Calculated properties

At the vdW-DF3-opt2 level, the (100) surface plane of In₂Ga₃P₅ (I4̄m2) (5.9 Å film) (remark: doubtful: it includes the strain energy of another functional's geometry) shows a specific surface energy of 0.9 J/m^2.

According to AM05, a Sc_Y center in LaY₂Ni₄Zn₂ (C2/m) (1 in 8) (remark: doubtful: it includes the strain energy of another functional's geometry) has a substitution energy E_sub of 0.0 eV.

At the HSE level, ScZrSnC (P3̄m1) shows a mean density of states in a window of roughly ±0.4 eV centred on EF of 0.332 states/eV per atom.

According to TM, the (100) surface of BaHgAsF (P4/nmm) (4.4 Å film) has an ionization potential (IP) of 3.8 eV.

According to r2SCAN+D3(BJ)-ATM, zirconium disulphide (R3̄m) has a ΔHf of -1.9 eV per atom. Measurements on ZrS2 (hexagonal, P-3m1) find a formation enthalpy of -577.4 kJ/mol (298 K).

According to r2SCAN+rVV10, a Cr_Mn center (site 1 of 2) in Mn₂FeTaO₆ (R3) (1 in 8) (remark: doubtful: it includes the strain energy of another functional's geometry) has a substitution energy E_sub of -0.2 eV.

According to TPSS, Cu₄C₄N₄Se₃S (R3m) (remark: doubtful: it includes the strain energy of another functional's geometry) has a mixing enthalpy with respect to R3m CuCNS and R3m CuCNSe of 1.347 meV/atom.

At the SG4 level, In₂BiTe (Cmcm) shows a mean density of states in a window of roughly ±0.2 eV centred on EF of 0.324 states/eV per atom.

At the r2SCAN+D3(BJ) level, the (010) surface plane of TiNb₂Mo₃ (Amm2) (4.6 Å film) shows a mean density of states in a window of roughly ±0.2 eV centred on EF of 1.247 states/eV per atom.

According to GGA-PBEsol, the (100) surface plane of SrRuP (P4/nmm) (8.0 Å film) has a specific surface energy of 1.3 J/m^2.

According to r²SCAN, a Vac_Rh⁰ center (site 3 of 3) in La₂Rh₄AlGe₃ (P4̄m2) (30-atom cell) has a mean outward relaxation of the nearest neighbours around the defect of -0.076 Å and a max. displacement of host atoms of 0.164 Å.

At the GGA-PBEsol level, a W_Ti center (4-fold site) in ZrTi₂NiSi₄ (Pm) (12.5% W) shows a mean density of states in a window of roughly ±0.4 eV centred on EF of 0.563 states/eV per atom.

According to GGA-PBEsol, the (101̄0) surface plane of TiPdIn (P6₃/mmc) (12.0 Å film) has a specific surface energy of 1.8 J/m^2.

At the HSE06+D3(BJ) level, a neutral Se vacancy (site 4 of 4) in NbW2ReSe8 (Imm2) (24-atom cell) shows a calculated largest gap near EF of 0.822 eV and a calculated energy gap between occupied and unoccupied states of 0.822 eV.

At the WC level, Mg8SiGe3 (Pm-3m) shows a V/N of 21 Å3/atom.

At the HSE level, a Ni_Mg center (site 1 of 2) in clinoenstatite-type magnesium metagermanate (1 in 8) shows a substitution energy E_sub of 2.8 eV.